First-principles data

Task: estimate the transition-state theory on RPBE result for a single Mo adatom on Al(111) with both in-plane lattice constants reduced by 3% (remark: not checked against measurements; the adatom is metastable, as it's lower once it enters or rearranges the surface; functionals disagree on its spin; the prefactor is assumed, and may be tenfold off).
Answer: atomic exchange rate per path, adatom with surface atom, at 25 °C 1.4 s⁻¹, atomic exchange rate per path, adatom with surface atom, at 100 °C 610 s⁻¹, atomic exchange rate per path, adatom with surface atom, at 250 °C 680000 s⁻¹ and atomic exchange rate per path, adatom with surface atom, at 400 °C 3.5e+07 s⁻¹

Task: estimate the transition-state theory on RPBE with r2SCAN+rVV10's prefactor result for one adsorbed Hf atom on an Cu(110) substrate (remark: the same calculation in r2SCAN+rVV10 missed its lab check on barriers; the adatom is metastable, as it's lower once it enters or rearranges the surface; the adatom is partly embedded, or the surface buckles under it; the prefactor is assumed, and may be tenfold off; only a scale, as the barrier is under 3 kT).
Answer: atomic exchange rate per path, adatom with surface atom, at 25 °C 9.8e+11 s⁻¹, atomic exchange rate per path, adatom with surface atom, at 100 °C 1.2e+12 s⁻¹, atomic exchange rate per path, adatom with surface atom, at 250 °C 1.5e+12 s⁻¹ and atomic exchange rate per path, adatom with surface atom, at 400 °C 1.6e+12 s⁻¹

Q: What does transition-state theory on r2SCAN+rVV10 give for a single Na adatom on Au(100) (remark: this method missed its lab check on barriers; the prefactor is assumed, and may be tenfold off)?
A: The atomic exchange rate per path, adatom with surface atom, at 25 °C is 0.65 s⁻¹, the atomic exchange rate per path, adatom with surface atom, at 100 °C is 220 s⁻¹, the atomic exchange rate per path, adatom with surface atom, at 250 °C is 170000 s⁻¹ and the atomic exchange rate per path, adatom with surface atom, at 400 °C is 6.9e+06 s⁻¹.

Task: estimate the transition-state theory on RPBE with r2SCAN+rVV10's prefactor result for one adsorbed Pd atom on an Ir(100) substrate (remark: the same calculation in r2SCAN+rVV10 missed its lab check on barriers; the prefactor is assumed, and may be tenfold off).
Answer: atomic exchange rate per path, adatom with surface atom, at 25 °C 1.4e-10 s⁻¹, atomic exchange rate per path, adatom with surface atom, at 100 °C 4.2e-06 s⁻¹, atomic exchange rate per path, adatom with surface atom, at 250 °C 0.54 s⁻¹ and atomic exchange rate per path, adatom with surface atom, at 400 °C 370 s⁻¹

Task: estimate the transition-state theory on PBEsol with r2SCAN+rVV10's prefactor result for one adsorbed Ni atom on an Rh(100) substrate (remark: the same calculation in r2SCAN+rVV10 missed its lab check on barriers; the prefactor is assumed, and may be tenfold off).
Answer: atomic exchange rate per path, adatom with surface atom, at 25 °C 4.4e-11 s⁻¹, atomic exchange rate per path, adatom with surface atom, at 100 °C 1.8e-06 s⁻¹, atomic exchange rate per path, adatom with surface atom, at 250 °C 0.33 s⁻¹ and atomic exchange rate per path, adatom with surface atom, at 400 °C 270 s⁻¹

Task: estimate the transition-state theory on RPBE with r2SCAN+rVV10's prefactor result for one adsorbed Si atom on an W(100) substrate (remark: the same calculation in r2SCAN+rVV10 missed its lab check on barriers; the prefactor is assumed, and may be tenfold off).
Answer: atomic exchange rate per path, adatom with surface atom, at 25 °C 1.2e-23 s⁻¹, atomic exchange rate per path, adatom with surface atom, at 100 °C 2e-16 s⁻¹, atomic exchange rate per path, adatom with surface atom, at 250 °C 3.3e-08 s⁻¹ and atomic exchange rate per path, adatom with surface atom, at 400 °C 0.0012 s⁻¹

Q: What does transition-state theory on PBEsol with r2SCAN+rVV10's prefactor give for a single Co adatom on two layers of pseudomorphic Ag on Mo(110) (remark: not checked against measurements; the added element's arrangement is assumed; the prefactor is assumed, and may be tenfold off)?
A: The atomic exchange rate per path, adatom with surface atom, at 25 °C is 0.061 s⁻¹, the atomic exchange rate per path, adatom with surface atom, at 100 °C is 35 s⁻¹, the atomic exchange rate per path, adatom with surface atom, at 250 °C is 49000 s⁻¹ and the atomic exchange rate per path, adatom with surface atom, at 400 °C is 2.7e+06 s⁻¹.